Calculated properties

We ran G0W0@ωB97X-D3(BJ)//ωB97X-D3(BJ) on gaseous Mn(OH)(acac) (name: (acetylacetonato)(hydroxo)manganese) (remark: not checked against measurements) and found that its binding energy of occupied level 31 (counted from the highest, with levels of like energy grouped) is 16.9 eV, its binding energy of occupied level 32 (counted from the highest, with levels of like energy grouped) is 18.0 eV, its binding energy of occupied level 33 (counted from the highest, with levels of like energy grouped) is 19.6 eV, its binding energy of occupied level 34 (counted from the highest, with levels of like energy grouped) is 22.8 eV, its binding energy of occupied level 35 (counted from the highest, with levels of like energy grouped) is 24.1 eV and its binding energy of occupied level 36 (counted from the highest, with levels of like energy grouped) is 24.9 eV.

When the band of the bend of CH bonded to two C and Co (mixed with the C-C stretch of CH bonded to two C and Co; the 4th highest in wavenumber of 6 such; 2 modes per cell) at the reacting site after the step CoCp(CO)2 → Co(C5H5)(CO)* + CO* on clean Rh(111) surface (cell area 1.0 nm²) is calculated with r2SCAN+rVV10 (remark: the product may have lower forms), the share of the named motion in the band is 53 %.

We ran HSE06 on a Ti dopant on a Hf site neighboring a C dopant on an O site in baddeleyite-type hafnia (charge -1, spin 1/2, on the O site with 4 Hf at a mean 2.20 Å, about C1 symmetry, nucleus: Ti with 6 O at 1.93 to 2.36 Å and 1 C at 1.98 Å, part of the defect, 1.98 Å from the atom with the most spin) (remark: this charge is never the stable one) and found that its net spin on the atom (in its Voronoi cell) is -0.030 electrons, its net s spin on the atom (in its PAW sphere) is -0.001 electrons, its net p spin on the atom (in its PAW sphere) is -0.001 electrons and its net d spin on the atom (in its PAW sphere) is -0.032 electrons.

When Bi solute substituting for Nb at the screw dislocation with Burgers vector 1/2⟨111⟩ in Nb (niobium) in No. 229 (b = 1/2⟨111⟩, ξ ∥ ⟨111⟩, defect repeated periodically every 8.5 Å along the line) is calculated with r2SCAN on PBEsol geometries (remark: this method missed its lab check in other metals; only the best place tried, as it's hardly bound or is repelled), the binding energy to the dislocation (positive if they attract) is -0.11 eV.